Ni4GeB (C2/c, #15) | r2SCAN | ħω_p: 4.28 eV | √⟨v_F²⟩: 3.70 ×10⁵ m/s | figure of merit ρ_0λ: 10.3 ×10⁻¹⁶ Ω m² | lowest free-carrier plasma energy: 3.95 eV | Drude plasma energy (maximum over directions): 4.72 eV | product of bulk resistivity and mean free path (ρ_0λ) along the optimal axis: 8.16 ×10⁻¹⁶ Ω m²
Sc3Zn3C (Fd-3m, #227) | r2SCAN | ħω_p: 1.73 eV | √⟨v_F²⟩: 2.05 ×10⁵ m/s | figure of merit ρ_0λ: 35.0 ×10⁻¹⁶ Ω m²
ScRuPdIn (F-43m, #216) | r2SCAN | ħω_p: 3.23 eV | √⟨v_F²⟩: 4.85 ×10⁵ m/s | figure of merit ρ_0λ: 25.0 ×10⁻¹⁶ Ω m²
WCr (Imma, #74) | r2SCAN | ħω_p: 4.41 eV | √⟨v_F²⟩: 5.84 ×10⁵ m/s | figure of merit ρ_0λ: 15.8 ×10⁻¹⁶ Ω m² | lowest free-carrier plasma energy: 3.92 eV | Drude plasma energy (maximum over directions): 4.70 eV | product of bulk resistivity and mean free path (ρ_0λ) along the optimal axis: 13.8 ×10⁻¹⁶ Ω m²
Ca5Pt3 (I4/mcm) | r2SCAN | ħω_p: 2.67 eV | √⟨v_F²⟩: 4.75 ×10⁵ m/s | figure of merit ρ_0λ: 34.4 ×10⁻¹⁶ Ω m² | lowest free-carrier plasma energy: 2.52 eV | Drude plasma energy (maximum over directions): 2.93 eV | product of bulk resistivity and mean free path (ρ_0λ) along the optimal axis: 27.8 ×10⁻¹⁶ Ω m²
CdCr4Se8 (F-43m) | r2SCAN | ħω_p: 0.87 eV | √⟨v_F²⟩: 1.97 ×10⁵ m/s | figure of merit ρ_0λ: 156 ×10⁻¹⁶ Ω m² | spin polarization P of the electric current: 59 %
PtAu2Al6 (Immm, #71) | r2SCAN | ħω_p: 7.50 eV | √⟨v_F²⟩: 10.9 ×10⁵ m/s | figure of merit ρ_0λ: 9.93 ×10⁻¹⁶ Ω m² | lowest free-carrier plasma energy: 7.21 eV | Drude plasma energy (maximum over directions): 7.71 eV | product of bulk resistivity and mean free path (ρ_0λ) along the optimal axis: 9.33 ×10⁻¹⁶ Ω m²
TiPd5P (P4/mmm, #123) | r2SCAN | ħω_p: 2.57 eV | √⟨v_F²⟩: 2.80 ×10⁵ m/s | figure of merit ρ_0λ: 23.4 ×10⁻¹⁶ Ω m² | lowest free-carrier plasma energy: 2.50 eV | Drude plasma energy (maximum over directions): 2.60 eV | product of bulk resistivity and mean free path (ρ_0λ) along the optimal axis: 20.3 ×10⁻¹⁶ Ω m²
VMnRu (P3m1, #156) | r2SCAN | ħω_p: 2.47 eV | √⟨v_F²⟩: 2.38 ×10⁵ m/s | figure of merit ρ_0λ: 23.0 ×10⁻¹⁶ Ω m² | lowest free-carrier plasma energy: 2.40 eV | Drude plasma energy (maximum over directions): 2.60 eV | product of bulk resistivity and mean free path (ρ_0λ) along the optimal axis: 20.0 ×10⁻¹⁶ Ω m²
Ca2Pt7AlAs3 (I-4m2, #119) | r2SCAN | ħω_p: 2.27 eV | √⟨v_F²⟩: 3.32 ×10⁵ m/s | figure of merit ρ_0λ: 35.6 ×10⁻¹⁶ Ω m² | lowest free-carrier plasma energy: 1.47 eV | Drude plasma energy (maximum over directions): 2.58 eV | product of bulk resistivity and mean free path (ρ_0λ) along the optimal axis: 26.9 ×10⁻¹⁶ Ω m²
Mg2Pd8Sn (C2/m, #12) | r2SCAN | ħω_p: 4.26 eV | √⟨v_F²⟩: 5.71 ×10⁵ m/s | figure of merit ρ_0λ: 17.2 ×10⁻¹⁶ Ω m² | lowest free-carrier plasma energy: 3.50 eV | Drude plasma energy (maximum over directions): 4.79 eV | product of bulk resistivity and mean free path (ρ_0λ) along the optimal axis: 14.3 ×10⁻¹⁶ Ω m²
La2Pd3P4 (P-4m2) | r2SCAN | ħω_p: 3.38 eV | √⟨v_F²⟩: 4.89 ×10⁵ m/s | figure of merit ρ_0λ: 22.8 ×10⁻¹⁶ Ω m² | lowest free-carrier plasma energy: 2.19 eV | Drude plasma energy (maximum over directions): 3.84 eV | product of bulk resistivity and mean free path (ρ_0λ) along the optimal axis: 18.3 ×10⁻¹⁶ Ω m²
Y2Ir3Si (P63/mmc, #194) | r2SCAN | ħω_p: 3.31 eV | √⟨v_F²⟩: 3.65 ×10⁵ m/s | figure of merit ρ_0λ: 17.5 ×10⁻¹⁶ Ω m² | lowest free-carrier plasma energy: 2.68 eV | Drude plasma energy (maximum over directions): 4.28 eV | product of bulk resistivity and mean free path (ρ_0λ) along the optimal axis: 11.5 ×10⁻¹⁶ Ω m²
Y2PdAg6 (C2/m, #12) | r2SCAN | ħω_p: 4.43 eV | √⟨v_F²⟩: 6.29 ×10⁵ m/s | figure of merit ρ_0λ: 16.6 ×10⁻¹⁶ Ω m² | lowest free-carrier plasma energy: 4.10 eV | Drude plasma energy (maximum over directions): 4.64 eV | product of bulk resistivity and mean free path (ρ_0λ) along the optimal axis: 15.8 ×10⁻¹⁶ Ω m²
Sr2Rh4SnSb3 (P-4m2, #115) | r2SCAN | ħω_p: 3.97 eV | √⟨v_F²⟩: 5.03 ×10⁵ m/s | figure of merit ρ_0λ: 16.4 ×10⁻¹⁶ Ω m² | lowest free-carrier plasma energy: 3.08 eV | Drude plasma energy (maximum over directions): 4.34 eV | product of bulk resistivity and mean free path (ρ_0λ) along the optimal axis: 13.1 ×10⁻¹⁶ Ω m²
ZrRhAu (P63/mmc) | r2SCAN | ħω_p: 3.98 eV | √⟨v_F²⟩: 4.01 ×10⁵ m/s | figure of merit ρ_0λ: 14.0 ×10⁻¹⁶ Ω m² | lowest free-carrier plasma energy: 3.87 eV | Drude plasma energy (maximum over directions): 4.19 eV | product of bulk resistivity and mean free path (ρ_0λ) along the optimal axis: 11.5 ×10⁻¹⁶ Ω m²
BaAuGe2 (Cmcm, #63) | r2SCAN | ħω_p: 3.95 eV | √⟨v_F²⟩: 6.33 ×10⁵ m/s | figure of merit ρ_0λ: 20.9 ×10⁻¹⁶ Ω m² | lowest free-carrier plasma energy: 2.13 eV | Drude plasma energy (maximum over directions): 4.93 eV | product of bulk resistivity and mean free path (ρ_0λ) along the optimal axis: 13.5 ×10⁻¹⁶ Ω m²
HfIrPtCu (Pmmm) | r2SCAN | ħω_p: 3.24 eV | √⟨v_F²⟩: 5.78 ×10⁵ m/s | figure of merit ρ_0λ: 31.3 ×10⁻¹⁶ Ω m² | lowest free-carrier plasma energy: 2.98 eV | Drude plasma energy (maximum over directions): 3.46 eV | product of bulk resistivity and mean free path (ρ_0λ) along the optimal axis: 28.2 ×10⁻¹⁶ Ω m²
MgIr4Ga3 (P4/mmm) | r2SCAN | ħω_p: 5.62 eV | √⟨v_F²⟩: 11.1 ×10⁵ m/s | figure of merit ρ_0λ: 17.6 ×10⁻¹⁶ Ω m² | lowest free-carrier plasma energy: 5.39 eV | Drude plasma energy (maximum over directions): 5.74 eV | product of bulk resistivity and mean free path (ρ_0λ) along the optimal axis: 16.9 ×10⁻¹⁶ Ω m²
Pd2Pt5Zn2 (C2/m, #12) | r2SCAN | ħω_p: 3.77 eV | √⟨v_F²⟩: 3.10 ×10⁵ m/s | figure of merit ρ_0λ: 12.1 ×10⁻¹⁶ Ω m² | lowest free-carrier plasma energy: 3.23 eV | Drude plasma energy (maximum over directions): 4.07 eV | product of bulk resistivity and mean free path (ρ_0λ) along the optimal axis: 10.8 ×10⁻¹⁶ Ω m²
Zr6VAs2 (P-62m, #189) | r2SCAN | ħω_p: 1.90 eV | √⟨v_F²⟩: 1.90 ×10⁵ m/s | figure of merit ρ_0λ: 28.1 ×10⁻¹⁶ Ω m² | lowest free-carrier plasma energy: 1.81 eV | Drude plasma energy (maximum over directions): 1.94 eV | product of bulk resistivity and mean free path (ρ_0λ) along the optimal axis: 26.9 ×10⁻¹⁶ Ω m²
CaIrGa2Al2 (Pmma, #51) | r2SCAN | ħω_p: 3.81 eV | √⟨v_F²⟩: 6.92 ×10⁵ m/s | figure of merit ρ_0λ: 24.9 ×10⁻¹⁶ Ω m² | lowest free-carrier plasma energy: 3.20 eV | Drude plasma energy (maximum over directions): 4.63 eV | product of bulk resistivity and mean free path (ρ_0λ) along the optimal axis: 17.9 ×10⁻¹⁶ Ω m²
La2MgNi4Sb3 (P-4m2, #115) | r2SCAN | ħω_p: 3.49 eV | √⟨v_F²⟩: 4.12 ×10⁵ m/s | figure of merit ρ_0λ: 17.8 ×10⁻¹⁶ Ω m² | lowest free-carrier plasma energy: 2.75 eV | Drude plasma energy (maximum over directions): 3.81 eV | product of bulk resistivity and mean free path (ρ_0λ) along the optimal axis: 14.7 ×10⁻¹⁶ Ω m²
Ca2Au7Zn12 (P-6) | r2SCAN | ħω_p: 4.76 eV | √⟨v_F²⟩: 6.63 ×10⁵ m/s | figure of merit ρ_0λ: 15.6 ×10⁻¹⁶ Ω m² | lowest free-carrier plasma energy: 4.22 eV | Drude plasma energy (maximum over directions): 5.70 eV | product of bulk resistivity and mean free path (ρ_0λ) along the optimal axis: 11.0 ×10⁻¹⁶ Ω m²